DFT results

Crystal	Symmetry	Functional	Hill-averaged shear modulus GH [GPa]	Polycrystalline Young's modulus (Hill) [GPa]	Total-energy difference E − E_Cmmm [meV per atom]	VRH Poisson's ratio	Polycrystalline P-wave velocity [km/s]	Polycrystalline shear wave velocity [km/s]
Au2BiSr2	P4/mbm	MACE-MPA-0 (machine-learned potential)	16.28	42.81	26.62	0.315	2.626	1.366